Simulation summary

Within r2SCAN meta-GGA, Ti5VNiPd [Pmm2] (+4.5% biaxial strain in the (100) plane, other dimensions held) (remark: without LO-TO splitting) is found to have a top optical phonon of 298 cm⁻¹.
tetragonal Zn5In2S8 [#119] was studied in DFT (PBEsol), where its long-wavelength refractive index (mean over directions) equals 2.526.
ZrSn2 [I4/mcm] was studied in r²SCAN+D3(BJ)+SOC, where its density of states within about 0.2 eV of the Fermi level equals 0.399 states/eV per atom.
Within r2SCAN meta-GGA, orthorhombic B3NP2 [#44] is found to have a lowest optical phonon at the zone centre (negative if imaginary) of 309.7 cm⁻¹, a mean lattice thermal conductivity at 300 K of 94.76 W/(m K) and a mean lattice thermal conductivity at 300 K with a single isotope of each element of 99.78 W/(m K).